Calculated properties

crystal  symmetry  case  functional  net magnetization [μ_B/atom]
Cr1 N3 Ta2  P-6  -  HSE06  0.2
Li5 O9 P2 V1  I4/mcm  (100) in-plane biaxial strain of +1%  PBE  0.1
F6 Hf3 Mn1 O4  Fm-3m  -  PBE+U  0.0
Bi2 Mn1 S4  -  2D sheet, biaxial strain ε∥ = +1%  revTPSS  0.7